{"formula": "CHOH adsorbed on Ir(111) precovered with 1.9 (EtCp) per nm²", "case": "1.61 nm² cell", "xc": "rev-vdW-DF2", "q_Bader(ads) [e]": 0.00, "change in surface work function after adsorption [eV]": 0.00, "highest harmonic vibrational frequency of the adsorbate [1/cm]": 3040}
{"formula": "gas-phase dissociative electron attachment e⁻ + PtF(acac) → Pt(acac) + F⁻", "case": "acac: acetylacetonato", "xc": "ωB97M-V//ωB97X-D3(BJ)", "remark": "not checked against measurements", "thermodynamic threshold (T = 0 K) [eV]": 1.08}
{"formula": "(2×1)-reconstructed Si(100) surface with each dimer atom capped by a single H", "case": "band of the bend of CH bonded to two C (the 7th highest in wavenumber of 7 such; one mode per cell) at the reacting site after the step Si-H* + CoCp2 → Si-C5H5* + CoH(C5H5), 1.2 nm² per periodic cell", "xc": "GGA-PBEsol", "remark": "not checked against measurements; the product may have lower forms", "integrated IR absorption intensity per cell, polarised along the surface normal [km/mol]": 1.1}
{"formula": "NbAs", "sg": "I4_1md", "case": "isolated 0.68 nm thick (112) slab, asymmetric slab of 6 atomic layers, ordered H adlayer (3.2 atoms/nm²) on the Nb-terminated top surface", "xc": "r²SCAN", "remark": "magnetic here, unlike the bulk, perhaps spuriously; functionals differ widely on its moments", "maximum magnetic moment per atomic site [μB]": 0.80, "lowest site magnetic moment (largest moment taken as positive) [μB]": -0.04, "net total of the atom-resolved magnetic moments (13-atom cell) [μB]": 2.41}